Q: What does HSE06 give for a neutral Fe-on-Ir antisite in FeCuIr4Se8 (F-43m) (28-atom cell) (remark: not the ground state)?
A: The cell spin magnetic moment is 11 Bohr magnetons and the maximum site-projected spin moment is 3.719 Bohr magnetons.